Task: estimate the DFT-PBEsol result for the band of the bend of OH bonded to Si (mixed with the Si-O stretch of OH bonded to Si; the lower in wavenumber of 2 such; 2 modes per cell) at the reacting site before the step O-H* + MoOCl4 → O-MoOCl3* + HCl on α-cristobalite SiO2(101) with 4.9 single silanols per nm² (1.6 nm² cell) (remark: such values missed their lab check in r2SCAN+rVV10).
Answer: harmonic freq. (intensity-weighted avg.) 923 cm^-1

Q: What does rev-vdW-DF2 give for the band of the Ge-N stretch of NH2 bonded to Ge (mixed with the wag of NH2 bonded to Ge; the lower in wavenumber of 2 such; one mode per cell) at the reacting site after the step NH3(g) → NH2* + H* (at the two atoms of one dimer (bare Ge and bare Ge)) on (2×1) Si(001) with H termination everywhere else (2.4 nm² cell) (remark: the product may have lower forms)?
A: The harmonic frequency is 502 cm^-1.